Crystal & Space group & Method & Density ρ [g/cc] & Energy above the lowest-energy combination of other phases [meV/atom] & Cohesive energy [eV per atom] & Total density of states (TDOS) at EF [per eV per atom] \\
\hline
MgPtSn & F-43m & r2SCAN & 8.99 & -35 & 4.28 & 0.41 \\